DFT results

Na$_{4}$SnO$_{4}$ in P-1, No. 2, -1.5% uniaxial strain along [001]; PBEsol; a-axis lattice constant 5.896 Å; b-axis length 5.908 Å; lattice parameter c 8.714 Å; mass density 3.405 g/cc; average nearest-neighbor distance ⟨d$_{NN}$⟩ 2.127 Å; smallest first-neighbour distance of sodium 2.286 Å
CdZrO$_{3}$ in R3c, No. 161, -3% uniaxial strain along [1-100]; PBEsol; a-axis lattice constant 5.439 Å; lattice parameter c 14.66 Å; mass density 6.543 g/cc; average nearest-neighbor distance ⟨d$_{NN}$⟩ 2.077 Å; smallest first-neighbour distance of cadmium 2.201 Å; maximum first-shell Cd–neighbour separation r$_{max}$ 2.517 Å